Calculated properties

According to HSE06, S substituting for Se (site 3 of 4) in Mn3Se4Te2 (P3m1) (1 in 16) has a total spin moment per cell of 37.11 Bohr magnetons and a maximum local spin moment of 3.884 Bohr magnetons. According to r2SCAN+rVV10, substitutional Ag on the Cd site (next to 3 S and 1 Te) in trigonal Cd$_2$Zn$_4$S$_3$Te$_3$ (P3m1, #156) (site fraction 1/8) (remark: doubtful) has a total spin moment per cell of 0.466 Bohr magnetons and a maximum local spin moment of 0.072 Bohr magnetons. At the r2SCANh level, Sr substituting for Ti in TiS2 (I41/amd) (1 in 8) (remark: doubtful) shows a total spin moment per cell of 0.000 Bohr magnetons. At the PBEsol level, Nb substituting for Zr (site 2 of 2) in HfZr3O8 (I-42m) (1 in 12) shows a total spin moment per cell of 0.998 Bohr magnetons and a maximum local spin moment of 0.713 Bohr magnetons. At the PBEsol level, a neutral Ga vacancy (site 3 of 3) in monoclinic ordered In$_{0.625}$Ga$_{0.375}$P$_{0.5}$As$_{0.5}$ (Cm, #8) (supercell of 32 atoms) (remark: doubtful) shows a total spin moment per cell of 0.179 Bohr magnetons and a maximum local spin moment of 0.036 Bohr magnetons. At the HSE12s level, a neutral In vacancy (4-fold site) in rhombohedral copper indium manganese selenide (CuIn$_4$MnSe$_8$) (R3m, #160) (supercell of 28 atoms) shows a total spin moment per cell of 5.003 Bohr magnetons and a maximum local spin moment of 4.238 Bohr magnetons. At the PBEsol level, substitutional C on the N site (site 1 of 3) in rhombohedral indium gallium nitride (InGa$_6$N$_7$) (R3, #146) (site fraction 1/14) (remark: doubtful: the moment doesn't fit the electron count, so bands are partly filled on this k-mesh) shows a total spin moment per cell of 0.776 Bohr magnetons and a maximum local spin moment of 0.136 Bohr magnetons. At the SOGGA level, substitutional Re on the Ta site in wolframite-type gallium tantalate (P2/c, #13) (site fraction 1/4) shows a total spin moment per cell of 2 Bohr magnetons and a maximum local spin moment of 1.442 Bohr magnetons. At the r²SCAN level, a neutral F vacancy (4-fold site) in trigonal cesium lanthanum lead fluoride (CsLaPbF$_6$) (P3, #143) (supercell of 27 atoms) shows a total spin moment per cell of 1 Bohr magnetons and a maximum local spin moment of 0.118 Bohr magnetons. According to TASK, neutral interstitial Mn in trigonal cesium manganese chromium fluoride (CsMnCrF$_6$) (P312, #149) (supercell of 27 atoms) has a total spin moment per cell of 31 Bohr magnetons and a maximum local spin moment of 4.688 Bohr magnetons. According to PBEsol, Bi substituting for Sn in Zn2SnSiO6 (C2) (1 in 4) has a total spin moment per cell of 0.998 Bohr magnetons and a maximum local spin moment of 0.178 Bohr magnetons. According to r²SCAN, N substituting for O in BaH4O2Br2 (C2/c) (1 in 16) has a total spin moment per cell of 1 Bohr magnetons. At the EV93 level, substitutional Bi on the Te site in tetragonal copper titanium telluride (Cu$_4$TiTe$_4$) (I$\bar{4}$2m, #121) (site fraction 1/16) (remark: doubtful) shows a total spin moment per cell of 0.329 Bohr magnetons and a maximum local spin moment of 0.121 Bohr magnetons. According to MS0, substitutional As on the Te site in tetragonal Rb$_5$NaO$_2$Te (P4/mmm, #123) (site fraction 1/4) has a total spin moment per cell of 1 Bohr magnetons and a maximum local spin moment of 0.323 Bohr magnetons. At the PBEsol level, a neutral interstitial F atom in trigonal potassium cadmium bismuth chloride (KCdBiCl$_6$) (P312, #149) (supercell of 27 atoms) shows a total spin moment per cell of 1 Bohr magnetons and a maximum local spin moment of 0.414 Bohr magnetons. At the r2SCAN+rVV10 level, Cd substituting for Al in CrAlF6 (R-3) (1 in 4) shows a total spin moment per cell of 11 Bohr magnetons and a maximum local spin moment of 2.535 Bohr magnetons. At the r2SCAN+rVV10 level, substitutional Au on the Al site in zinc-blende aluminum nitride (site fraction 1/16) shows a total spin moment per cell of 2 Bohr magnetons and a maximum local spin moment of 0.437 Bohr magnetons. At the r2SCAN+rVV10 level, substitutional Pb on the In site in rhombohedral indium nickel fluoride (InNiF$_6$) (R$\bar{3}$, #148) (site fraction 1/4) shows a total spin moment per cell of 11 Bohr magnetons and a maximum local spin moment of 2.212 Bohr magnetons. At the AK13 level, N substituting for O (site 1 of 2) in CsK2YbP2O8 (P-3m1) (1 in 16) (remark: 4f levels left out; 4f moments left out) shows a total spin moment per cell of 1.001 Bohr magnetons and a maximum local spin moment of 0.566 Bohr magnetons. According to r²SCAN, Re substituting for Bi in tetragonal zircon BiVO4 (I41/amd) (1 in 6) has a total spin moment per cell of 2 Bohr magnetons and a maximum local spin moment of 1.834 Bohr magnetons. At the PBEsol level, Lu substituting for Gd in Gd2Ti2O7 (Fd-3m) (1 in 8) shows a total spin moment per cell of 49 Bohr magnetons and a maximum local spin moment of 6.750 Bohr magnetons. At the r2SCAN+D4 level, substitutional N on the O site (next to 1 Zn) in orthorhombic strontium zinc oxide (Sr$_2$ZnO$_3$) (Immm, #71) (site fraction 1/15) shows a total spin moment per cell of 1 Bohr magnetons and a maximum local spin moment of 0.680 Bohr magnetons. At the r²SCAN level, a neutral F vacancy (site 5 of 6) in a sheet of CaSb$_2$F$_{12}$ (supercell of 30 atoms) shows a total spin moment per cell of 1 Bohr magnetons and a maximum local spin moment of 0.306 Bohr magnetons. According to PBEsol, a neutral F vacancy in triclinic AlSeO$_4$F (P$\bar{1}$, #2) (supercell of 28 atoms) has a total spin moment per cell of 1 Bohr magnetons.